DFT results

## α-cristobalite SiO2(101) with 4.9 single silanols per nm², band of the O-H stretch of OH bonded to Hf and Si (one mode per cell) at the reacting site before the step Hf-O-H* + SiH(NMe2)3 → Hf-O-SiH(NMe2)2* + HNMe2 (earlier: HfCl4 binds at O-H and loses Cl as HCl, then H2O replaces the grafted group's Cl with OH, releasing HCl (three times)), 1.6 nm² cell
PBEsol results
remark: such values missed their lab check in r2SCAN+rVV10
wave number (harmonic): 3541 cm⁻¹